Computed values

r2SCAN gives As substituting for P in LaTiPO in P4/nmm (1 in 8) a cell parameter a of 4.106 Å, a lattice parameter c of 9.008 Å, a mean dopant–neighbour distance over the 4 closest atoms of 2.576 Å and a lattice volume change on a per-atom basis of 0.546 %.
r2SCAN gives Ag substituting for Ni in Ti3Ni2Si4 in C2/m (1 in 8) a cell parameter a of 9.378 Å, a unit-cell edge length b of 3.841 Å, a lattice parameter c of 7.405 Å, a mean dopant–neighbour distance over the 4 closest atoms of 2.405 Å and a lattice volume change on a per-atom basis of 1.881 %.